## reaction RuO(MeCp)* → RuO* + (MeCp)* on Ru(0001)
optB88-vdW//rev-vdW-DF2 results
remark: the same calculation in rev-vdW-DF2 missed its lab check; DFT didn't follow the whole path
forward activation barrier from the adsorbed reactant: 1.23 eV

## the reaction CCO* → C2* + O* on Mo(321)
r2SCAN+rVV10//rev-vdW-DF2 results
remark: the same calculation in rev-vdW-DF2 missed its lab check
forward activation barrier from the adsorbed reactant: 0.30 eV